Simulation summary

* OsO2 in P42/mnm, r2SCAN structure: LAK mean Fermi velocity 4.22 ×10⁵ m/s
* dissociative electron attachment to gas-phase YHCl2 yielding H⁻ and YCl2: r2SCAN-D4//ωB97X-D3(BJ) (remark: not checked against measurements) thermochemical threshold energy at 0 K 2.25 eV
* pristine p(2×2)-reconstructed Si(100) with buckled dimers, C atom (bonded to 3 H and N) of intact adsorbed HNEtMe, adsorbed at a surface density of 0.85 × 10¹⁴ per cm²: PBEsol ΔSCF on r2SCAN+rVV10 geometries core-level C 1s binding energy (from the vacuum level of the adsorbate-free surface, calibrated to one measured line) 291.30 eV
* reaction RuO(chd)* → Ru(chd)* + O* on Ru(10-15), chd: 1,3-cyclohexadiene: r2SCAN+rVV10//rev-vdW-DF2 (remark: the same calculation in rev-vdW-DF2 missed its lab check) activation barrier from the adsorbed reactant 0.77 eV
* thermal ALD of WSi2 on Si-terminated tetragonal WSi2(112) from WF6, then SiH3CH3, doses: 10 Pa for 2 s then 100 Pa for 10 s, with 5 s purges: a mean-field microkinetic model on r2SCAN+rVV10//rev-vdW-DF2 (worse than guessing on published processes) (remark: this model missed its lab check; some by-products' volatility is assumed; saturation is unsure, as dense layers rebuild the surface; self-limited growth, off the film's composition) net Si growth per cycle (300 °C) 0.00 atoms/nm², net W growth per cycle (300 °C) 1.8 atoms/nm²
* m-zirconia, vacancy–C complex (VO–CO), charge state -2, at the O site coordinated by 4 Zr at 2.15–2.27 Å: r2SCAN Bader charge of Zr (one atom 1.7 Å from the defect's centre) 2.29 e, Bader charge of Zr (one atom 1.8 Å from the defect's centre) 2.32 e, Bader charge of O (one atom 2.8 Å from the defect's centre) -1.33 e, Bader charge of Zr (one atom 2.9 Å from the defect's centre, the lower in value of 2 sorts there) 2.03 e, Bader charge of Zr (one atom 2.9 Å from the defect's centre, the higher in value of 2 sorts there) 2.49 e, Bader charge of O (one atom 2.9 Å from the defect's centre, the lower in value of 2 sorts there) -1.38 e
* dication [Sr(NH2OH)(H2O)7]²⁺ in water, dodecahedral, singlet, ligand bound by 1 amine N, protonated at O on N; ligand, in any protonation state: hydroxylamine: ωB97M-V/SMD//B3LYP-D4 with no outer waters HOMO energy -10.514 eV, LUMO energy (may be a diffuse state) 0.260 eV, continuum solvation energy -819.5 kJ/mol, dipole moment (about the center of mass) 8.63 D
* low-density amorphous structure of InGaZnO4 at 5.24 grams per cubic centimetre, O atom (neighbours Zn at 2.00 Å (which has 3 O), In at 2.19 Å (6 O), In at 2.30 Å (5 O), In at 2.41 Å (5 O); 2.95 Å from the defect) at an O vacancy (charge +1; the missing O was bonded to 1 In and 2 Zn; nearest metals Zn at 2.1 Å, Zn at 2.2 Å, In at 2.2 Å, Zn at 3.5 Å and In at 5.0 Å): r2SCAN (remark: not checked against measurements; a learned potential made the glass; this form is never the stable one in HSE06) isotropic ¹⁷O hyperfine coupling -119 MHz, principal ¹⁷O hyperfine value (smallest in size) -106 MHz, principal ¹⁷O hyperfine value (middle in size) -107 MHz, principal ¹⁷O hyperfine value (largest in size) -145 MHz